Calculated properties

| Crystal | Symmetry | Case | Theory | Remark | Result |
|---|---|---|---|---|---|
| orthorhombic RbTe | Pbam | +2.4% axial strain along [100] at fixed cross-section | r2SCAN | - | orientationally averaged effective hole mass (harmonic average) 0.671 mₑ; ΔE vs. the undeformed cell 1.392 meV/atom; σ (uniaxial, tension positive) 0.449 GPa |
| hexagonal Ag2NiCo | P-6m2 | - | r2SCAN | doubtful: two programs disagree under PBEsol | N(E) within ~0.2 eV of EF 0.759 states/eV per atom; highest spin moment of any atom 2.006 Bohr magnetons |